We ran transition-state theory on r2SCAN+rVV10 (no better than guessing on published processes) on the initial uptake of tricarbonyl(2,3-dimethylbutadiene)ruthenium with no inhibitor on bare NiAl(110) versus methylated amorphous SiO2 (a model of SiOCH), with 2.8 Si-CH3 and 1.4 OH per nm² (p_precursor = 10 Pa) (remark: this method missed its lab check on sticking probabilities; first steps on ideal surfaces, not a film's selectivity; one patch of a glass that a learned potential made; the limits are for a further step that takes 1 s or no time; the slab may have a lower form; this approach missed its lab check on selectivity; uptake on NiAl(110) may be too high; uptake on SiOCH may be too low) and found that its lower bound on log₁₀(r_NiAl(110)/r_SiOCH) at 250 °C is 12.0, its lower bound on log₁₀(r_NiAl(110)/r_SiOCH) at 350 °C is 10.9, its upper bound of the log10 uptake-rate ratio of NiAl(110) to SiOCH at 250 °C is 13.6 and its upper bound of the log10 uptake-rate ratio of NiAl(110) to SiOCH at 350 °C is 13.5.